Computed values

Crystal; System; Functional; Remark; Interfacial N–Pd contact density (N in the film, Pd in the electrode) [per nm²]; Length of the shortest contact between nitrogen in the film and palladium in the electrode [angstrom]; Mean separation of film N and electrode Pd atoms in contact across the interface [angstrom]; Interfacial Al–Pd contact density (Al in the film, Pd in the electrode) [per nm²]; Length of the shortest contact between aluminum in the film and palladium in the electrode [angstrom]; Mean separation of film Al and electrode Pd atoms in contact across the interface [angstrom]
short-circuited Pd(001)/wurtzite AlN(0001)/Pd(001) capacitor; 8 cation planes thick, fcc Pd strained to fit the film, abrupt single-domain model, at the interface that the polarization points away from; r2SCAN+rVV10; not checked against measurements; 13.7; 2.05; 2.17; 20.6; 2.73; 2.93